Simulation summary

Task: estimate the LDA on r²SCAN+rVV10 geometries result for a shorted metal-ferroelectric-metal structure of Pca2_1 Hf$_{0.5}$Zr$_{0.5}$O$_2$(001) with Ag(111) as top and bottom electrodes (8 cation planes thick, ordered alloy, fcc Ag strained to fit the film, abrupt single-domain model, polarization counted from cubic fluorite, polarized from bottom to top, with one O moved from the film's outermost layer into the electrode at the top interface, one per 79 Å², neutral cell) (remark: the same calculation in r2SCAN+rVV10 missed its lab check; includes a change in the film far from the defect).
Answer: ΔE for O transfer (film → electrode) 3.82 eV

Q: What does PBEsol on r²SCAN+rVV10 geometries give for a shorted capacitor of polar (Pca21) Hf0.5Zr0.5O2 (001) between Rh(110) electrodes (8 cation planes thick, ordered alloy, fcc Rh strained to fit the film, abrupt single-domain model, polarization counted from cubic fluorite, polarized from bottom to top, with one O moved from the film's outermost layer into the electrode at the bottom interface, one per 79 Å², neutral cell) (remark: the same calculation in r2SCAN+rVV10 missed its lab check; an electrode reconstructed; the defect may be spread over several sites)?
A: The ΔE for O transfer (film → electrode) is 3.02 eV.

Q: What does RPBE on r²SCAN+rVV10 geometries give for polar o-phase (Pca21) HfO$_2$(001) with NiSi$_2$(110) top and bottom contacts shorted together (8 cation planes thick, fluorite-type NiSi2 strained to fit the film, abrupt single-domain model, polarization counted from cubic fluorite, polarized from bottom to top, with one O moved from the film's outermost layer into the electrode at the bottom interface, one per 79 Å², neutral cell) (remark: the same calculation in r2SCAN+rVV10 missed its lab check)?
A: The ΔE for O transfer (film → electrode) is 2.30 eV.

Q: What does RPBE on r²SCAN+rVV10 geometries give for a shorted metal-ferroelectric-metal structure of Pca2_1 Hf$_{0.5}$Zr$_{0.5}$O$_2$(001) with Cr(110) as top and bottom electrodes (8 cation planes thick, ordered alloy, bcc Cr strained to fit the film, abrupt single-domain model, polarization counted from cubic fluorite, polarized from bottom to top, with one O moved from the film's outermost layer into the electrode at the top interface, one per 79 Å², neutral cell) (remark: the same calculation in r2SCAN+rVV10 missed its lab check; the electrode is strained by up to 5.4%)?
A: The ΔE for O transfer (film → electrode) is 2.98 eV.

Q: What does PBEsol with a finer k-mesh on r²SCAN+rVV10 geometries give for a shorted metal-ferroelectric-metal structure of Pca2_1 Hf$_{0.5}$Zr$_{0.5}$O$_2$(001) with Nb(110) as top and bottom electrodes (8 cation planes thick, ordered alloy, bcc Nb strained to fit the film, abrupt single-domain model, polarization counted from cubic fluorite, polarized from bottom to top, with one O moved from the film's outermost layer into the electrode at the top interface, one per 79 Å², neutral cell) (remark: the same calculation in r2SCAN+rVV10 missed its lab check)?
A: The ΔE for O transfer (film → electrode) is 0.71 eV.

Q: What does LDA on r²SCAN+rVV10 geometries give for a shorted metal-ferroelectric-metal structure of Pca2_1 Hf$_{0.5}$Zr$_{0.5}$O$_2$(001) with Ti-terminated TiN(111) as top and bottom electrodes (8 cation planes thick, ordered alloy, rock-salt TiN strained to fit the film, abrupt single-domain model, polarization counted from cubic fluorite, polarized from bottom to top, with one O moved from the film's outermost layer into the electrode at the top interface, one per 79 Å², neutral cell) (remark: the same calculation in r2SCAN+rVV10 missed its lab check; an electrode reconstructed; the defect may be spread over several sites; the film became distorted at an interface)?
A: The ΔE for O transfer (film → electrode) is 0.30 eV.